Li<sub>3</sub>CrH<sub>6</sub> in No. 12 by DFT (PBEsol) (remark: doubtful) => average electron effective mass 1.32 m_0
GeC in P-4m2 by HSEsol => calculated electronic band gap 0.00 eV